Calculated properties

Formula & Space group & Case & Method & Remark & Hole conductivity effective mass (directional harmonic mean) [mₑ] \\
\hline
Cl6 In1 Na2 Sc1 & #146 & +1.5% [1$\bar{1}$00] uniaxial strain & PBEsol & doubtful & 7.833 \\
Hg2 Pb1 Te4 Zn1 & #115 & - & r²SCAN+rVV10+SOC & doubtful: the gap is so narrow that the bands may be inverted & 0.661 \\
SbCl5 & P63/mmc & at 1 GPa & vdW-DF-cx & doubtful & 3.704 \\
Ba1 Ga2 O4 & #62 & - & r2SCAN & doubtful & 1.426 \\